Computed values

amorphous In-Ga-Zn oxide (In:Ga:Zn = 5:1:6), Zn atom (bonded to 4 O at 1.94 to 2.02 Å), defect-free, quenched sample 5 by r2SCAN with semicore states (remark: such values missed their lab check; a learned potential made the glass) => zinc-67 quadrupolar coupling C_Q 23.5 MHz
a-GaZnO (Ga:Zn = 1:5), Zn atom (bonded to 3 O and 1 H; to 4 O without the defect; 1.68 Å from the defect) at an O vacancy holding one H (charge +1; as H on metal; the missing O was bonded to 1 Ga and 2 Zn; nearest metals Zn at 1.7 Å, Zn at 1.9 Å, Ga at 2.4 Å, Zn at 2.8 Å and Zn at 2.8 Å) by r²SCAN (remark: such values missed their lab check; a learned potential made the glass) => zinc-67 quadrupolar coupling C_Q 22.1 MHz, electric field gradient asymmetry parameter 0.35
amorphous Ga-Zn oxide (Ga:Zn = 5:1), Zn atom (bonded to 4 O and 1 H; to 5 O without the defect; 2.02 Å from the defect) at interstitial H (charge -1; as H on metal; nearest metals Ga at 1.5 Å, Zn at 2.0 Å, Ga at 3.0 Å, Ga at 3.3 Å and Ga at 3.3 Å) by LAK on r2SCAN geometries (remark: such values missed their lab check; a learned potential made the glass; usually not the lowest form at this charge; includes a lasting rearrangement of the glass) => zinc-67 quadrupolar coupling C_Q -18.9 MHz
amorphous Ga-Zn oxide (Ga:Zn = 2:1), Zn atom (bonded to 6 O at 1.96 to 2.47 Å), defect-free, quenched sample 5 by r2SCAN with semicore states (remark: such values missed their lab check; a learned potential made the glass) => zinc-67 quadrupolar coupling C_Q -22.8 MHz